First-principles data

1. YIn2N3 in Cmc21: TASK excess of the minimum direct energy gap over Eg (DFT, TASK functional) 0.08 eV